Au3Nb (R-3m, No. 166) by HSE06 (remark: doubtful: it relaxed to a cell whose proportions differ from the given one's by over 8%) -> calculated band-gap energy 0.0 eV